Computed values

crystal	space group	method	result	measured
triclinic gadolinium disilicate	-	HSE06	calculated minimum direct energy gap 6.50 eV	-
LiNbO3-type zinc tin trioxide	R3c, No. 161	HSE06	calculated minimum direct energy gap 3.21 eV; calculated band gap in the presence of spin-orbit coupling 3.20 eV	band gap 3.4 eV